At the LAK ΔSCF on r²SCAN geometries level, a Ga atom (with a share of the trapped electrons; neighbours O at 1.86, 1.91 and 2.17 Å; nearest metal Ga at 2.53 Å; 2.53 Å from the defect) at interstitial H (charge -1; as a hydroxyl; nearest metals Zn at 2.4 Å, Zn at 2.5 Å, Ga at 2.5 Å, Zn at 2.9 Å and Zn at 3.1 Å) in amorphous InGaZnO<sub>4</sub> generated with a cooling rate of 270 K/ps (remark: not checked against measurements; a learned potential made the glass; metals trap two of the electrons, and in HSE06 such forms are almost never as stable as charge +1; without the cell's charged background, about 0.2 eV higher per unit of positive charge) shows a Ga 2p binding energy relative to the average for gallium in the defect-free film of -0.35 eV.